Simulation summary

[PBE0-D3(BJ)//ωB97X-D3(BJ)] gas-phase ion-pair formation e⁻ + InH2Et → InHEt⁺ + H⁻ + e⁻ (remark: not checked against measurements): 0 K thermochemical limit for the reaction = 8.42 eV
[CCSD(T)//ωB97X-D3(BJ)] gas-phase DEA reaction BCl2Br + e⁻ → BClBr⁻ + Cl (remark: not checked against measurements): 0 K thermochemical limit for the reaction = 3.42 eV
[PBE0-D3(BJ)//ωB97X-D3(BJ)] the gas-phase dissociative electron attachment e⁻ + InMe3(C2H4) → InMe2(C2H4)⁻ + CH3 (remark: not checked against measurements): 0 K thermochemical limit for the reaction = 1.73 eV
[B2GP-PLYP-D3(BJ)//ωB97X-D3(BJ)] gas-phase dissociative electron attachment e⁻ + GaMe2(acac) → GaMe2⁻ + acac, acac: acetylacetonato (remark: not checked against measurements): 0 K thermochemical limit for the reaction = 3.93 eV
[r2SCAN-D4//ωB97X-D3(BJ)] gas-phase dissociative electron attachment e⁻ + MoMeF5 → MoMeF4⁻ + F (remark: not checked against measurements): 0 K thermochemical limit for the reaction = 1.16 eV
[ωB97M-V//ωB97X-D3(BJ)] gas-phase DEA reaction LaCl3(C2H4) + e⁻ → LaCl2(C2H4)⁻ + Cl (remark: not checked against measurements): 0 K thermochemical limit for the reaction = 3.14 eV
[PBE0-D3(BJ)//ωB97X-D3(BJ)] gas-phase dissociative ionization e⁻ + Hf(NMe2)(OH)3 → Hf(NMe2)(OH)2 + OH⁺ + 2 e⁻ (remark: not checked against measurements): 0 K thermochemical limit for the reaction = 18.40 eV
[PBE0-D3(BJ)//ωB97X-D3(BJ)] gas-phase dissociative ionization e⁻ + AlMe(AsH3) → Al(AsH3) + CH3⁺ + 2 e⁻ (remark: not checked against measurements): 0 K thermochemical limit for the reaction = 12.73 eV